Computed values

1. NaAsSeS (space group Cc): r²SCAN+rVV10 ΔE_f -0.69 eV atom⁻¹